DFT results

1. (110) face of bare tantalum, ordered monolayer of the phosphonic acid C10H6F17O3P (R-PO(OH)2 → RPO3* + H2, R = 1H,1H,2H,2H-perfluorodecyl), coverage 3.72 molecules nm⁻², 2 per surface cell: optB88-vdW on rev-vdW-DF2 geometries (remark: this kind of calculation missed its lab check; such changes were mostly too negative; noisy by about 0.05 eV) WF shift vs. uncoated substrate -0.94 eV
2. bare monoclinic HfO2(-111), band of the torsion of CH3 bonded to N (the 3rd highest in wavenumber of 3 such; one mode per cell) at the reacting site after the step SiMe2(NMe2)2 → SiMe2(NMe2)* + NMe2*, 1.3 nm² cell: r²SCAN+rVV10 (remark: the product may have lower forms; less sure, as it couples to atoms that were held) fraction of the band's vibrational character from the assigned motion 45 %
3. amorphous multicomponent oxide with In, Ga and Zn cations in a mole ratio of 1:3:6, In atom (neighbours O at 2.06, 2.09, 2.10, 2.15 and 2.28 Å; nearest metal Zn at 2.66 Å; 4.02 Å from the defect) at an O vacancy with one H 2.8 Å away (charge 0; as H on metal; the missing O was bonded to 2 In, 1 Ga and 1 Zn; the metals nearest to the vacant site are In at 1.2 Å, Zn at 1.9 Å, Ga at 2.5 Å, In at 3.2 Å and Zn at 3.4 Å): r2SCAN (remark: a learned potential made the glass; it may ionize in a larger cell; this form is never the stable one in HSE06) s contribution to the local spin moment in the PAW sphere 0.005 electrons, l = 1 projected spin population in the atom's PAW augmentation sphere 0.001 electrons, on-site d spin population (PAW sphere) 0.001 electrons
4. ordered Hf0.5Zr0.5O2 (Pc, no. 7), C–Sr defect pair (C_O–Sr_Hf), alloy with ordered site occupancies, energetically preferred defect structure taken separately for each charge: DD-r²SCAN (remark: not checked against measurements) algebraically smallest eigenvalue of P_ij, the elastic dipole tensor, in the 0 charge state (positive if the crystal expands) 16.5 eV, intermediate eigenvalue of the elastic dipole tensor in charge state 0 (positive for lattice expansion) 24.5 eV, largest principal value of the elastic dipole tensor in charge state 0 (positive for lattice expansion) 37.4 eV
5. α-Al2O3 (R-3c), Se on O's site, charge +4, Se relaxed off the site, like an interstitial beside a vacancy, no free-carrier scattering, 1e20 defects/cm³: HSE06 (partly with r²SCAN force constants) + T-matrix and Boltzmann transport (remark: the same calculation in r2SCAN missed its lab check on dopants that give free carriers; the defect's scattering is probably a little low) phonon thermal conductivity normal to the c-axis at 300 K 21.6 W/mK, κ_L ∥ c at 300 K 22.6 W/mK
6. elementary step CH2CCH(CH2)O* + * → CH2CH(O)CCH* + H* on Rh(100): RPBE//rev-vdW-DF2 (remark: not checked against measurements) ΔE of reaction with adsorbates at infinite separation -0.30 eV
7. diamond cubic Si (Fd-3m), Au on Si's site next to Bi on Si's site, charge +1, spin 3/2, about C3v symmetry, nucleus: Si with 4 Si at 2.35 to 2.36 Å, 5.92 Å from the atom with the most spin, mean of 6 alike: DD-PBE0 on HSE06 geometries (remark: the ground state is unsure; the isotropic part lacks core polarization) isotropic hyperfine interaction with the ²⁹Si nucleus -5.30 MHz, anisotropic ²⁹Si hyperfine constant b (A∥ = a + 2b) -1.46 MHz
8. (101)-oriented α-cristobalite SiO2 with a single-silanol surface concentration of 4.9 × 10¹⁴ cm⁻², N atom (in ClH3NSi; bonded to 2 H and Si; accepting an H bond from O, donating an H bond to O) of the adsorbed product of the step O-SiHCl2* + NH3 → O-SiHCl(NH2)* + HCl (earlier: SiHCl3 binds at O-H and loses Cl as HCl), areal coverage of 0.61 per square nanometer: r²SCAN+rVV10 (remark: the product may have lower forms) N-H bond length (min) 1.01 Å, longest N-H bond distance 1.02 Å, d(N–Si) 1.72 Å, length of the hydrogen bond accepted from oxygen, measured between H and the acceptor 1.83 Å, H···O distance as donor D in D–H···O 2.20 Å, height along the surface normal, measured from the adsorbate-free slab's topmost heavy atom 1.4 Å